First-principles data

Mg4Pt3In (space group P4/mmm)
functional: PBEsol
volume per atom: 16.7 A^3/atom

MoSi (space group P213)
functional: TM
volume per atom: 14.2 A^3/atom

titanite-type CaSi2O5
functional: PBEsol+D3
orientationally averaged effective hole mass (harmonic average): 2.337 m_e

Ir3AgCu2Al2 (space group Pmmm)
functional: r2SCAN
Debye temperature Θ_D from the average sound velocity: 358.4 K

Sc2Cr2CSi2 (space group C2/m), at 8 GPa
functional: LDA
average DOS within approximately ±0.2 eV of the Fermi level: 0.380 states/eV per atom

ordered Ga0.5Al0.5N (space group P3m1), P3m1 ordering, 12% unlike pairs
functional: HSE06
remark: doubtful: it includes the strain energy of another functional's geometry
configurational energy relative to the ordered P3m1 structure containing 25% unlike pairs: -0.559 meV/atom

Pt5Zn3 (space group Pbam)
functional: PET-OMAD-S (machine-learned potential)
VRH shear modulus G: 63.08 GPa
Hill-averaged Young's modulus: 171.6 GPa
ν (Hill average): 0.360
longitudinal sound velocity v_l (polycrystalline): 4.111 km/s
shear sound speed (polycrystalline): 1.922 km/s
Debye temperature Θ_D from the average sound velocity: 265.8 K

TiReS4 (space group P-3m1)
functional: r2SCAN+rVV10
net spin moment: 0.08 μB/atom